## diamond-cubic Ge (space group Fd-3m), interstitial Cu, at the measured lattice, charge +1
DFT-r2SCAN results
average net Bader charge of 4 germanium atoms at a distance of 2.5 Å from the defect centre: -0.07 e
average net Bader charge of 2 germanium atoms at a distance of 2.8 Å from the defect centre: -0.03 e
average net Bader charge of 4 germanium atoms at a distance of 2.9 Å from the defect centre: -0.03 e
average net Bader charge of 5 germanium atoms at a distance of 4.7 Å from the defect centre: 0.01 e